## orthorhombic Sm3Ir2Si2 (Cmcm)
r2SCAN results
bulk modulus: 119 GPa

## cubic EuMgNiH4 (P213)
r2SCAN results
bulk modulus: 54 GPa

## monoclinic YAu6Al (C2/m)
r2SCAN results
bulk modulus: 124 GPa

## rhombohedral Ni3Sn2 (R-3m)
r2SCAN results
bulk modulus: 132 GPa

## tetragonal distrontium ruthenate (Sr2RuO4) (I41/acd)
r2SCAN results
bulk modulus: 145 GPa

## BaRhInSn (R3m)
r2SCAN results
bulk modulus: 56 GPa

## La21Mn8Si7C12 (Fm-3m)
r2SCAN results
bulk modulus: 67 GPa

## orthorhombic Ta2Co3Ir3 (Pmmm)
r2SCAN results
bulk modulus: 262 GPa

## La6CrSn2S14 (P1)
r2SCAN results
bulk modulus: 58 GPa

## tetragonal YIrC (P42/mmc)
r2SCAN results
bulk modulus: 150 GPa

## monoclinic Li3PaSe4 (P2/c)
r2SCAN results
bulk modulus: 35 GPa

## hexagonal U3NiRu2Al3 (P-62m)
r2SCAN results
bulk modulus: 132 GPa

## tetragonal manganese borohydride (Mn(BH4)2) (I41/acd)
r2SCAN results
bulk modulus: 30 GPa

## tetragonal La5ZnIn4 (P4/mmm)
r2SCAN results
bulk modulus: 49 GPa

## hexagonal TiMo2GaC2 (P63/mmc)
r2SCAN results
bulk modulus: 237 GPa

## K3(CO3)2 (Pnnm)
r2SCAN results
bulk modulus: 27 GPa